Simulation summary

sudovikovite (platinum(IV) selenide) was studied in RPA@r²SCAN, where its enthalpy of formation equals -0.41 eV atom⁻¹.

Within PBEsol+SOC, zinc blende ZnPo is found to have an enthalpy of formation of -0.07 eV atom⁻¹.

Within DFT-LDA, TaNbCo₃Al₃ (P4mm) (remark: doubtful: it includes the strain energy of another functional's geometry) is found to have an enthalpy of formation of -0.24 eV atom⁻¹.

TiMoCo₄Ag₂ (P4̄m2) was studied in r²SCAN+rVV10 (remark: doubtful: it includes the strain energy of another functional's geometry), where its enthalpy of formation equals 0.39 eV atom⁻¹.

H₄SnNI₃ (R3) was studied in hybrid DFT (HSE06), where its enthalpy of formation equals -0.55 eV atom⁻¹.

Within DFT (r2SCAN), ordered In₀.₅Al₀.₅Se (I4̄2d) is found to have an enthalpy of formation of -0.73 eV atom⁻¹.

Within r²SCAN+D4, In₄P₃Bi (I4̄2m) (remark: doubtful: it includes the strain energy of another functional's geometry) is found to have an enthalpy of formation of -0.24 eV atom⁻¹.

Mg₄In₂AsPN₈ (Pm) was studied in PET-OMat-S (machine-learned potential), where its enthalpy of formation equals -0.56 eV atom⁻¹.

AuPd₄ (I4/mmm) was studied in PET-MAD-S 1.6 (machine-learned potential), where its enthalpy of formation equals -0.02 eV atom⁻¹.

Within WC, Rh2CoAl4 (P4/mmm) is found to have an enthalpy of formation of -0.75 eV atom⁻¹.

In experiments on PdS (P42/m), the formation enthalpy is -75 kJ/mol. vysotskite (palladium monosulfide) (P4₂/m) was studied in WC (remark: doubtful: it includes the strain energy of another functional's geometry), where its enthalpy of formation equals -0.43 eV atom⁻¹.

GeIn₂S₄ (C2/m) was studied in PET-MAD-S 1.6 (machine-learned potential), where its enthalpy of formation equals -0.57 eV atom⁻¹.

Within DFT (PBEsol), RbKAgP (P2₁/m) is found to have an enthalpy of formation of -0.33 eV atom⁻¹.

ZnGaAlSe₃Te (P1) was studied in DFT-LDA (remark: doubtful: it includes the strain energy of another functional's geometry), where its enthalpy of formation equals -0.60 eV atom⁻¹.

Within MS-B86bl, BaHSI (P63mc) is found to have an enthalpy of formation of -1.35 eV atom⁻¹.

Ba₂Pd₆SiAs (R3̄m) was studied in hybrid DFT (HSE06), where its enthalpy of formation equals -0.87 eV atom⁻¹.